Computed values

crystal & case & functional & remark & E$_t$ − E$_v$ (+6/+5), a-InGa$_3$Zn$_2$O$_8$ [eV] & E$_t$ − E$_v$ (+5/+4), a-InGa$_3$Zn$_2$O$_8$ [eV] \\
\hline
V_O + S near the interface of a-Al$_2$O$_3$ on a-InGa$_3$Zn$_2$O$_8$ & 0.7 angstroms inside the Al$_2$O$_3$ (amorphous) from interface 1 & HISS & one site in one model; a metastable level in HSE06; the passivant doesn't stay bonded at the defect; includes a wider rearrangement of the stack; an unsure charge correction; its depth differs with its charge; the same calculation in HSE06 missed its lab check & 3.46 & 1.80 \\